First-principles data

Q: What does r²SCAN+rVV10 give for the reaction Ge-H* + Ru(EtCp)2 → Ge-Ru(EtCp)* + EtCpH (Ru(EtCp)2 = bis(ethylcyclopentadienyl)ruthenium) on Si0.5Ge0.5(100)-2×1 surface with one hydrogen atom bonded to each end of every dimer (cell footprint 1.22 nm²) (remark: one random arrangement of the alloy)?
A: The product-state length of the newly formed Ru–Ge bond is 2.28 Å.